Relaxed structures from a DFT study of La on Hf's site next to Lu on Hf's site in HfO2 (P21/c)

They can include metastable forms, forms that only their symmetry keeps from distorting, and reference structures, such as a clean host or a free molecule. Many lattices were held, and may come from another functional. Learned potentials proposed many of the starting structures, and made any amorphous part.

A supercell with the defect (46 Hf, 1 La, 1 Lu and 96 O atoms, charge -1, net moment 1 μB), relaxed in HSE06:
144
Lattice="-4.2489 10.3633 -5.2169 4.2489 10.3633 5.2169 11.0918 -5.1816 -5.2374" pbc="T T T"
La 7.861 5.279 -8.985
O 6.113 6.562 -7.878
O 6.54 3.714 -7.69
O 6.675 9.04 -7.736
O 8.472 0.855 -7.035
O 3.353 6.021 -7.032
O 8.455 11.236 -7.04
Hf 5.084 4.959 -6.761
O 8.535 6.052 -6.842
Hf 5.088 10.133 -6.767
Hf 7.296 2.346 -6.306
Hf 7.289 7.547 -6.294
Hf 2.215 7.559 -6.327
O 9.034 3.443 -6.064
O 3.944 8.607 -6.053
O -1.293 8.706 -6.065
O 9.011 -1.717 -6.043
O 3.911 3.446 -6.029
O 9.019 8.648 -6.025
O 10.811 -3.871 -5.447
O 0.72 6.345 -5.386
O 10.774 11.57 -5.363
O 5.737 1.246 -5.339
O 10.841 1.265 -5.329
O 5.732 6.421 -5.31
O 10.888 6.476 -5.281
O 0.608 11.636 -5.33
O 5.707 11.604 -5.342
O 1.181 9.138 -5.187
O 6.225 3.921 -5.108
O 6.216 9.105 -5.119
O 8.035 1.727 -4.406
O 2.93 6.922 -4.41
O 8.012 6.955 -4.361
O 2.916 12.092 -4.425
O 7.994 12.08 -4.426
O -2.145 12.291 -4.45
Hf 9.786 -2.398 -4.158
Lu -0.404 7.83 -4.213
Hf 9.71 13.124 -4.172
Hf 4.645 13.158 -4.155
Hf 4.663 2.801 -4.148
Hf 9.753 2.802 -4.143
Hf 4.643 7.99 -4.142
Hf 9.751 8.002 -4.133
Hf -0.426 13.222 -4.147
Hf 6.875 0.199 -3.697
Hf 11.979 0.21 -3.702
Hf 1.799 5.37 -3.692
Hf 6.868 5.401 -3.704
Hf 11.99 5.417 -3.682
Hf 1.723 10.596 -3.713
Hf 6.848 10.567 -3.699
Hf 11.963 10.571 -3.72
Hf 6.876 15.757 -3.711
O 8.601 4.341 -3.453
O 8.602 -0.875 -3.436
O 3.52 4.329 -3.438
O 3.463 9.507 -3.435
O 8.584 9.512 -3.426
O 3.49 14.683 -3.443
O 8.587 14.681 -3.444
O -1.122 9.637 -3.325
O 5.31 16.88 -2.75
O 5.313 1.331 -2.729
O 10.399 1.335 -2.738
O 5.316 6.531 -2.723
O 10.4 6.516 -2.722
O 10.395 11.636 -2.746
O 5.297 11.696 -2.736
O 0.227 11.785 -2.675
O 0.267 6.446 -2.647
O 5.79 -1.348 -2.537
O 0.684 3.839 -2.51
O 5.807 3.84 -2.511
O 10.872 3.844 -2.509
O 5.772 9.029 -2.513
O 10.887 9.01 -2.513
O 5.793 14.196 -2.514
O 0.696 14.264 -2.488
O 0.728 9.103 -2.423
O 7.605 0.839 -1.809
O 2.498 0.876 -1.804
O 7.591 6.021 -1.787
O 2.558 6.064 -1.811
O 12.711 6.057 -1.826
O 2.507 11.247 -1.813
O 7.6 11.216 -1.809
O 2.524 16.41 -1.797
Hf 4.245 15.309 -1.556
Hf 4.219 -0.231 -1.53
Hf -0.893 4.964 -1.527
Hf 4.265 4.981 -1.536
Hf 9.324 4.969 -1.538
Hf 9.329 10.147 -1.545
Hf 4.203 10.156 -1.546
Hf -0.914 15.325 -1.525
Hf -0.852 10.203 -1.357
Hf 1.355 2.408 -1.101
Hf 6.441 2.364 -1.099
Hf 11.516 2.374 -1.106
Hf 1.343 7.505 -1.058
Hf 6.441 7.563 -1.091
Hf 11.549 7.563 -1.09
Hf 6.443 12.733 -1.086
Hf 1.347 12.77 -1.081
Hf 1.289 17.914 -1.111
O 3.097 3.496 -0.861
O 8.17 3.427 -0.842
O 13.164 3.489 -0.828
O 8.165 8.624 -0.831
O 3.031 8.651 -0.81
O 3.073 13.818 -0.82
O 9.986 6.435 -0.128
O 4.88 6.451 -0.109
O 4.881 11.609 -0.131
O 0.095 19.333 -0.045
O 10.439 3.926 0.102
O 0.235 3.952 0.1
O 5.396 3.951 0.098
O 5.353 9.109 0.086
O 10.467 9.108 0.089
O 0.249 14.277 0.117
O 5.375 14.252 0.112
O 0.238 9.114 0.159
O 2.071 6.902 0.797
O 7.177 6.926 0.805
O 12.292 6.908 0.791
O 2.092 12.084 0.805
O 7.187 12.089 0.801
O 1.909 17.322 0.811
Hf 3.798 7.999 1.068
Hf 8.905 7.988 1.067
Hf 3.804 13.166 1.081
Hf 6.02 5.412 1.532
Hf 6.008 10.578 1.516
O 2.643 4.374 1.787
O 2.595 9.485 1.803
O 7.743 9.508 1.78
O 2.632 14.7 1.785
O 4.445 6.538 2.49
O 4.45 11.692 2.459
O 4.917 9.041 2.666
Hf 3.334 10.138 3.669
